- CePmO2Te (No. 107): r²SCAN hole mass (in the ab plane) 25 m_e, hole mass (along c) 18 m_e
- ZnVTeO6 (C2/c): r²SCAN electron effective mass 2.90 electron masses
- Tl2PbCu(NO2)6 (No. 69): r2SCAN+U electrons per atom (filled shells, Pb 6p) 1.0, band centre from the valence band top (filled shells, Pb 6p) -3.08 eV, electrons per atom (filled shells, Cu 3d) 9.3, band centre from the valence band top (filled shells, Cu 3d) -4.04 eV, electrons per atom (filled shells, N 2p) 2.5, band centre from the valence band top (filled shells, N 2p) -7.67 eV
- ordered Ba0.75Sr0.25 (No. 71): r²SCAN volume 64.2 Å³ per atom